When a neutral missing Si atom (site 5 of 5) in SnSi5 (P31m, No. 157) (supercell of 36 atoms) is calculated with DFT-PBE, the average outward relaxation of the first-neighbor shell around the defect is -0.026 Å and the maximum displacement of a host atom from its unrelaxed position is 0.153 Å.
We ran DFT (LDA) on the (110) surface of zinc-blende InSb (F-43m) (6.9 Å film) and found that its electron affinity (EA) is 4.5 eV. Experiment gives it an electron affinity of 4.59 eV (single crystal, (110) face, photoelectric threshold minus gap).
When Pb2GeSi3C6 (P31m) is calculated with MACE-MPA-0 (machine-learned potential), the Hill-averaged shear modulus GH is 80.91 GPa, the Hill Young's modulus EH is 211.3 GPa, the highest Gamma-point phonon wavenumber of the calculated cell is 704.5 cm^-1, the E_mix (ref. GeSiC2 and PbSiC2, both P3m1) is 21.46 meV per atom, the VRH Poisson's ratio is 0.306 and the longitudinal acoustic velocity (polycrystalline average) is 6.665 km s⁻¹.
When a (11-20) slab of O3-type sodium thiochromite (3.5-Å-thick slab) is calculated with DFT-r2SCAN, the specific surface energy is 0.7 J/m^2.
When a 2D form of Ga6Se3Te2S is calculated with HSE06@PBE (remark: doubtful), the electron affinity (EA) is 3.2 eV.
We ran DFT (LDA) on a (110) slab of IrInBi (F-43m, No. 216) (4.6-Å-thick slab) and found that its mean distance to the closest neighbouring atom is 2.651 Å, its slab thickness between the outermost nuclei is 2.625 Å and its shortest interatomic distance d_min is 2.614 Å.
We ran DFT-PBEsol on the (010) surface of orthorhombic PtSi (Pnma) (9.0 Å film) and found that its DOS within ~0.2 eV of EF is 0.336 states/eV per atom.
We ran DFT (LDA) on a Cd atom occupying a Sb lattice site in CuMnSb (I-4m2, No. 119) (1 out of 8) and found that its DOS within ~0.4 eV of EF is 0.373 states/eV per atom, its spin polarisation of the electronic states near the Fermi level is -6.60 %, its cell spin magnetic moment is 0.133 μB and its largest atomic spin magnetic moment is 4.204 μB.
We ran DFT-PBEsol on LaYAl2O6 (R32, No. 155) and found that its highest Gamma-point phonon wavenumber of the calculated cell is 746.6 cm^-1.
We ran MACE-MPA-0 (machine-learned potential) on Pt2Ni2Cd3Sn3 (Pm, No. 6) and found that its cell volume per atom is 20 Å³ per atom.
We ran HSEsol on ordered In0.25Ga0.75As0.5Sb0.5 (P3m1, No. 156) ((0001) biaxial strain, ε∥ = +1.6%) and found that its calculated E_LUMO − E_HOMO is 0.000 eV.
We ran DFT-r2SCAN on a neutral missing O atom (site 4 of 5) in ordered KTa0.5Nb0.5O3 (Amm2, No. 38) (supercell of 30 atoms) and found that its average outward relaxation of the first-neighbor shell around the defect is 0.162 Å and its maximum displacement of a host atom from its unrelaxed position is 0.188 Å.